Simulation summary

| Crystal | Case | Functional | Remark | Result |
|---|---|---|---|---|
| amorphous In-Ga-Zn oxide (In:Ga:Zn = 2:1:1) | In atom (neighbours O at 2.11, 2.13, 2.16, 2.18 and 2.34 Å; nearest metal Zn at 2.96 Å; 2.08 Å from the defect) with the most spin in its sphere at an O vacancy (charge +1; the missing O was bonded to 3 In and 1 Zn; nearest metals In at 2.1 Å, Zn at 2.2 Å, In at 2.2 Å, In at 2.6 Å and Ga at 3.3 Å) | HSE06 on r2SCAN geometries | not checked against measurements; a learned potential made the glass; it may ionize in a larger cell; this method's Ga and In couplings were 30 to 70% too small in two measured radicals; the isotropic part lacks core polarization; this form is never the stable one in HSE06 | isotropic ¹¹⁵In hyperfine coupling 1725 MHz; principal ¹¹⁵In hyperfine value (smallest in size) 1677 MHz; principal ¹¹⁵In hyperfine value (middle in size) 1678 MHz; principal ¹¹⁵In hyperfine value (largest in size) 1820 MHz |
| gaseous tris(ethylcyclopentadienyl)yttrium (Y(EtCp)3) | Y atom (bonded to 15 C), free gas-phase molecule | PBEsol ΔSCF on r2SCAN+rVV10 geometries | its lab check passed, but lacked some of these elements; its calibration, in a metal, may not carry over; less sure for a transition metal in a compound | core-level Y 3d5/2 binding energy (from the vacuum level, calibrated to one measured line) 162.18 eV |
| *CH$_2$C(O)CH$_2$O → *CH$_2$C(CH$_2$)O + *O over Cu(111) | - | rev-vdW-DF2 | not checked against measurements | reaction energy (each species adsorbed separately) 0.27 eV |
| low-density non-crystalline InGaZnO$_4$ (mass density 5.24 g/cm³) | Ga atom (neighbours O at 1.79, 1.81 and 1.85 Å; H at 1.69 Å; nearest metal Ga at 3.02 Å; 1.69 Å from the defect) at an O vacancy holding one H (charge -1; as H on metal; the missing O was bonded to 2 Ga and 1 Zn; nearest metals Ga at 1.7 Å, Ga at 1.8 Å, Zn at 3.1 Å, Zn at 3.3 Å and In at 3.4 Å) | HSE06 on r2SCAN geometries | such values missed their lab check; a learned potential made the glass; metals trap two of the electrons, and in HSE06 such forms are almost never as stable as charge +1 | quadrupole coupling C_Q of ⁷¹Ga -16.1 MHz; field-gradient asymmetry η 0.76 |
| O interstitial in amorphous In-Ga-Zn-O (In:Ga:Zn = 1:1:2) | site with a peroxide configuration at q = 0, O–Ga = 1.93 Å and O–In = 2.19 Å on one O, O–In = 2.07 Å and O–Zn = 2.20 Å on the other | r2SCAN | a learned potential made the glass; not checked against measurements, and a related check on crystals missed; the RPA puts such levels lower in energy; one site in one model | transition level below conduction band (0/-2) 0.77 eV |
| clean NiAl(110) surface | surface Al atom (bonded to 6 Ni and 2 Al, and to F of the adsorbate; 0.2 Å above the adsorbate-free surface's top heavy atom; one of 2 alike) beside intact adsorbed SiF4, θ = 1.08 nm⁻² | RPBE ΔSCF on r2SCAN+rVV10 geometries | its lab check passed, but had no case like this; partly dissociated, with a bond stretched by over 18%; its calibration, in a metal, may not carry over | core-level Al 2p3/2 binding energy (from the Fermi level, calibrated to one measured line) 73.07 eV |
| amorphous Si2N2O | reaction Si-O + HCl → Si-Cl + H-O of one molecule with one Si-O bond, at one 1.63 Å bond picked for a low transition state, with the attacked Si bonded to 3 O and 1 N, and the leaving O to 2 Si at an angle of 122° to the bond | transition-state theory on r2SCAN+rVV10 | not checked against measurements; a learned potential made the glass; may be several orders of magnitude too high; the attacked bond doesn't fully break; no tunnelling or back reaction | log10 of the rate constant in s⁻¹ (once the molecule is beside the bond, 25 °C) -0.6; log10 of the rate per bond in s⁻¹ (in equilibrium with the gas at 1 bar, 25 °C) -7.9 |
| gaseous Cp | name: cyclopentadienyl radical | ωB97M-V//ωB97X-D3(BJ) | - | C 2p share of the extra electron's orbital in the relaxed anion 100 %; root-mean-square radius of the extra electron's orbital in the relaxed anion 1.8 Å |
| GeFI$_3$⁺ → GeI$_3$⁺ + F (gas phase) | - | ωB97M-V//ωB97X-D3(BJ) | not checked against measurements | dissociation energy at 0 K 2.90 eV |
| the reaction Rh(CH2CHCH2)* + O* → Rh(CH2CHCH)* + OH* on Rh(211) | - | optB88-vdW//rev-vdW-DF2 | this method puts whole depositions too far uphill | reaction energy (each species adsorbed separately) -0.13 eV |
| gas-phase dissociation ZrCl(NMe2) → ZrCl + NMe2 | - | ωB97M-V//ωB97X-D3(BJ) | not checked against measurements; a ground state's spin is unsure | bond dissociation energy at 0 K 3.96 eV |
| gas-phase reaction Ge(nPr)4 → GeH(nPr)3 + propene | - | PBE0-D3(BJ) | - | magnitude of the transition state's imaginary frequency 946 cm-1; C-H distance in the transition state (breaking bond) 1.374 Å; Ge-C distance in the transition state (breaking bond) 2.437 Å; Ge-H distance in the transition state (forming bond) 1.726 Å |